Calculated properties

At the ωB97X-D3(BJ) level, gaseous Mo(tBu)F5 (name: (tert-butyl)pentafluoromolybdenum) shows a center-to-ligand Mo-C separation of 2.182 Å, a min. Mo-F distance (centre to ligand) of 1.836 Å, a maximum Mo–F distance (central atom to ligand) of 1.859 Å, a smallest angle subtended at molybdenum by its carbon and fluorine neighbours of 78 deg, a θ_max(C–Mo–F) of 139 deg and a θ_min(F–Mo–F) of 79 deg.
According to r²SCAN, an O atom (neighbours Ga at 1.86 Å (which has 4 O), Zn at 2.02 Å (4 O), Zn at 2.04 Å (4 O), In at 2.20 Å (5 O)) in amorphous multicomponent oxide with In, Ga and Zn cations in a mole ratio of 2:1:3 (quenched, defect-free, sample ID 2) (remark: not checked against measurements; a learned potential made the glass) has an initial-state oxygen 1s core-electron binding energy minus its mean value in the film without defects of 0.63 eV.
At the r2SCAN with HSE06 band edges level, a Sb atom occupying a Zn lattice site in indium gallium zinc oxide (space group R3m) (remark: an unsure finite-size correction; a charge may not be stable; such peaks were too low in GaN) shows a luminescence peak if a centre of charge +2 captures a hole radiatively of 1.26 eV.
According to r2SCAN+rVV10//rev-vdW-DF2, CF2_ads on rhodium (211) (remark: the same calculation in rev-vdW-DF2 missed its lab check; the slab's lower magnetic state isn't used) has a formation energy (gas-phase references: HF, CH4, H2) of 1.59 eV.
At the r2SCAN on HSE06 geometries level, a vacancy on the P sublattice in zinc-blende gallium phosphide (space group F-43m) (charge +2, spin 1/2, about C3v symmetry, nucleus: Ga with 3 P at 2.31 Å, with the most spin, mean of 3 alike) (remark: this charge is never the stable one) shows a spin density integrated over the atom's Voronoi cell of 0.173 electrons.
At the r²SCAN level, an In atom (bonded to 5 O; 3.74 Å from the defect) at interstitial H (charge -1; as H on metal; nearest metals Zn at 1.6 Å, Zn at 1.7 Å, In at 2.6 Å, In at 2.7 Å and In at 3.5 Å) in amorphous multicomponent oxide with In, Ga and Zn cations in a mole ratio of 3:1:1 (remark: such values missed their lab check, which had only other elements; a learned potential made the glass; usually not the lowest form at this charge; includes a lasting rearrangement of the glass) shows a QCC C_Q for In-115 of -272 MHz and a quadrupolar asymmetry parameter ηQ of 0.64.
According to r2SCAN + Landauer transport, interstitial O at the asymmetric 35.4° grain boundary (1 -4 1)/(-11 -4 5) (Σ27) in bcc Mo (site ranked 46 of 87 from the most stable by a learned potential, 0.79 solute atoms per nm²) (remark: this method missed its lab check on pure metals' clean boundaries; the solute changed the boundary's structure) has a solute-induced increase in specific grain boundary resistance of 0.053 fΩ m², a RA of 0.997 fΩ m², a 1 − T̄ for electrons incident from the (1 -4 1) grain (T̄ = mean transmission probability) of 55.2 %, a 1 − T̄ for electrons incident from the (-11 -4 5) grain (T̄ = mean transmission probability) of 54.5 % and a G/A (Landauer) of 0.5503 ×10¹⁵ S/m².
According to rev-vdW-DF2, c-[C(CH(CH3)2)CH2CH2CH(CH3)CH2CH2]* → c-[C(CH(CH3)2)CH2CH2CH(CH3)CH2CH]* + H* on Ru(0001) has a C–H distance in the transition state, breaking bond of 1.18 Å, a ν_imag of the transition state (magnitude, slab frozen) of 261 cm^-1, a net adsorbate charge at the transition state from Bader analysis of -0.07 e and a zero-point energy contribution to the forward activation barrier of -0.05 eV.
At the r2SCAN with semicore states level, an O atom (bonded to 3 In and 2 Zn at 2.04 to 2.40 Å) in indium zinc oxide (amorphous, 1 In per 5 Zn) (quenched, defect-free, sample ID 2) (remark: such values missed their lab check; a learned potential made the glass) shows an electric quadrupole coupling constant C_Q of the O-17 nucleus of 2.38 MHz.
According to r²SCAN, F-43m InP containing 7.3×10²⁰ cm⁻³ of S_P defects (3.7% of P sites) (without spin-orbit coupling, r2SCAN+rVV10 cell size and shape kept as before doping, periodically spaced neutral dopants) (remark: not checked against measurements) has a relative band velocity at EF (doped/undoped, with the dopant-array band-folding correction) of 0.96, an unfolded spectral weight at the Fermi level of 95 %, a proportion of the band's wavefunction weight on S sites at E = EF of 4.4 % and a wavefunction weight of the undoped band on the replaced atom at kF of 1.4 %.
At the r²SCAN level, an In atom (bonded to 5 O; 3.25 Å from the defect) at interstitial H (charge -1; as a hydroxyl; nearest metals Ga at 2.3 Å, In at 2.7 Å, Ga at 2.9 Å, In at 2.9 Å and Ga at 2.9 Å) in amorphous multicomponent oxide with In, Ga and Zn cations in a mole ratio of 2:2:1 (remark: such values missed their lab check, which had only other elements; a learned potential made the glass; metals trap two of the electrons, and in HSE06 such forms are almost never as stable as charge +1; the sign means little, as η is near 1) shows a QCC C_Q for In-115 of 145 MHz and a quadrupolar asymmetry parameter ηQ of 0.91.
At the a mean-field microkinetic model on RPBE//rev-vdW-DF2 (worse than guessing on published processes) level, thermal ALD of TiSi2 on Si-terminated C54-TiSi2(111) from Ti(N(CH3)2)3Cp, then SiH4, then H2 (doses: 10 Pa for 2 s then 100 Pa for 10 s then 100 Pa for 10 s, with 5 s purges) (remark: this model missed its lab check; the model has no sink for the precursor's carbon, so any that stays limits growth; saturation is unsure, as dense layers rebuild the surface; no growth of TiSi2; that may be false, as this functional puts deposition too far uphill) shows a net Si atom uptake per ALD cycle at 100 °C of 0.00 atoms/nm², a net Ti atom uptake per ALD cycle at 100 °C of 0.00 atoms/nm², a net Si atom uptake per ALD cycle at 200 °C of 0.00 atoms/nm², a net Ti atom uptake per ALD cycle at 200 °C of 0.00 atoms/nm², a net Si atom uptake per ALD cycle at 300 °C of 0.00 atoms/nm² and a net Ti atom uptake per ALD cycle at 300 °C of 0.00 atoms/nm².
At the r2SCAN+rVV10 level, Pca2₁ Hf0.5Zr0.5O2 with 6.25% Lu on cation sites, compensated by vacancies on 1.56% of O sites (stress-free, one Hf15Zr15Lu2O63 SQS, homogeneous ferroelectric reversal, oxygen shifting across the cation planes via the Pbcm phase) shows a mean distance moved by the anions relative to the cations of 0.704 Å and a path-averaged Z* per anion of -2.02 e.
At the r2SCAN+rVV10 level, a C atom (bonded to 3 H and Si; one of 3 alike) of intact adsorbed SiMe3(OMe) on amorphous SiO2 after drying, with 1.4 free OH/nm² and exposed, strained Si centers (surface coverage 0.69 nm⁻²) (remark: one small patch, and a learned potential made the glass; the surface is metastable, as it has a lower form) shows an interatomic distance between bonded C and H atoms of 1.09 Å, an interatomic distance between bonded C and Si atoms of 1.85 Å and a height above the topmost non-hydrogen atom of the adsorbate-free surface of 1.2 Å.
At the rev-vdW-DF2 level, the surface reaction PF_ads → F_ads + P_ads on the Si termination of IrSi(011) (cell parameters b < a < c) shows a F–P distance in the transition state, breaking bond of 1.75 Å, a ν_imag of the transition state (magnitude, slab frozen) of 91 cm^-1, a net adsorbate charge at the transition state from Bader analysis of -0.06 e and a zero-point energy contribution to the forward activation barrier of -0.02 eV.
At the ωB97X-D3(BJ) level, gaseous GaMe2(CH2tBu) (name: dimethyl(neopentyl)gallium) shows a Hirshfeld charge of the gallium atom of 0.50 e, a Hirshfeld charge q(CH3) of each methyl ligand of -0.18 e and a Hirshfeld charge on the neopentyl ligand of -0.15 e.